compound  space group  theory  remark  result
SrMgNiP2O8  P-1, #2  r2SCAN+U shifted to the HSE06 gap  -  long-wavelength refractive index 1.67; ε_∞ 2.79; refractive index at a wavelength of 589 nm 1.68; optical birefringence (λ → ∞) 0.025; refractive-index anisotropy at 589 nm 0.027; Abbe number (ν_d) 70
CsCuAuBr6  P1  r2SCAN+rVV10  -  μ_0M_s 0.040 T
Hg2AgBSe4  I-4, #82  r2SCAN+rVV10  -  mean Bader basin volume V_Bader of Ag 22.5 Å3; mean Bader basin volume V_Bader of Hg 26.2 Å3; mean Bader basin volume V_Bader of B 6.9 Å3; mean Bader basin volume V_Bader of Se 27.0 Å3
SmTl2RbBr6  R3, #146  r2SCAN+rVV10 shifted to the HSE06 gap  -  index of refraction at 589 nm for light polarized perpendicular to the c-axis 1.95; refractive index along the c axis at 589 nm 1.91
In6PtCa  P4/mmm, #123  DFT-r2SCAN  -  CIE 1976 lightness 84; CIE 1976 a* coordinate 0.00; b* -2; CIELAB chroma 2
NaCSO3Cl3·H2O  P21/c  r2SCAN+rVV10  -  stiffness coefficient c11 23.9 GPa; stiffness coefficient c12 10.7 GPa; stiffness coefficient c13 11.4 GPa; stiffness coefficient c22 42.8 GPa; stiffness coefficient c23 13.9 GPa; stiffness coefficient c33 26.4 GPa
CuPd2Sr2  C2/c, #15  DFT-r2SCAN  -  CIE 1976 lightness 73; CIE 1976 a* coordinate 4; b* 1; CIELAB chroma 4
Tl2GeBr2F2  I4/mmm, #139  DFT-r2SCAN  -  enthalpy of formation -1.39 eV per atom
ScAg2F6  Pnnm, #58  DFT-r2SCAN  -  mean combined spin moment of each Ag atom and the polarization it induces 0.50 μB
ScAg2  I4/mmm  DFT-r2SCAN  -  DOS at E_F 0.37 per eV per atom
Pd4SrP2  P4_2/mnm, #136  DFT-r2SCAN  -  volume-normalised absorption cross-section of a small spherical particle in water over 400–700 nm 23 μm²/μm³; volume-normalised absorption cross-section of a small spherical particle in water over 700–1350 nm 6.4 μm²/μm³
ZnIr3Sc4  I4/mmm, #139  DFT-r2SCAN  -  Im ε_inter at ħω = 3 eV 8.9; Im ε_inter at ħω = 5 eV 16
MgGaIO6  P-31c  DFT-r2SCAN  -  Ga 4s orbital occupancy per atom 0.5; gallium 4s band centre (filled states only, valence band top at zero) -5.81 eV; Ga 4p orbital occupancy per atom 0.7; gallium 4p band centre (filled states only, valence band top at zero) -3.89 eV; I 5p orbital occupancy per atom 1.4; iodine 5p band centre (filled states only, valence band top at zero) -6.04 eV
BiPd3Sr2  R-3m, #166  DFT-r2SCAN  -  DOS at E_F 0.35 per eV per atom
Sc6AsTe3S2  C2/m, #12  DFT-r2SCAN  -  cell volume per atom 21.8 Å³/atom
CeLi2N2  P-3m1, #164  DFT-r2SCAN  -  bulk modulus 118 GPa
Pt4Y3Ca  Pm, #6  DFT-r2SCAN  metallic, and in good metals electrons carry most of the heat  ratio of bulk modulus to shear modulus 2.82; longitudinal wave velocity 3.79 km/s; transverse speed of sound 1.86 km/s; average acoustic velocity 2.09 km/s; T_Debye 221 K; minimum lattice contribution to the thermal conductivity 0.53 W m⁻¹ K⁻¹
IrCaNa2Cl8  P2/m, #10  DFT-HSE06  -  calculated energy gap 1.30 eV
Ga4Ag3MgSr2  P-4m2, #115  DFT-r2SCAN  -  CIE 1976 lightness 88; CIE 1976 a* coordinate -6; b* 22; CIELAB chroma 23
Zn4CeSr  Imm2, #44  DFT-r2SCAN  -  nearest-neighbour spacing d(Zn–Zn) 2.64 Å; minimum Ce–Zn interatomic distance 3.11 Å; minimum Sr–Zn interatomic distance 3.17 Å
Zn2CuIr  P4/mmm, #123  DFT-r2SCAN  -  mean Bader basin volume V_Bader of Ir 18.6 Å3; mean Bader basin volume V_Bader of Cu 11.6 Å3; mean Bader basin volume V_Bader of Zn 10.9 Å3
AuV2TaN  P4/mmm, #123  DFT-r2SCAN  -  Re(ε) at 633 nm 7.5; imaginary permittivity ε″ at 633 nm 24
C7H10CuF6NS2  C2/c, #15  r2SCAN+rVV10 shifted to the HSE06 gap  -  refractive index at 589 nm for light polarized nearly perpendicular to the ab plane 1.58; real part of the refractive index at 589 nm with the electric field 10° off the a axis 1.87; refractive index for 589 nm light polarised parallel to the b-axis 2.05
PaCr2TlO8  C2/m, #12  r2SCAN shifted to the HSE06 gap  -  calculated absorption onset energy minus bandgap 0.30 eV; direct absorption edge (α = 10 μm⁻¹) 2.49 eV; linear absorption coefficient (direct transitions, 589 nm) 0.00 per μm; maximum theoretical PV efficiency for a 0.5-micrometer-thick absorber (direct absorption only) 10.7 %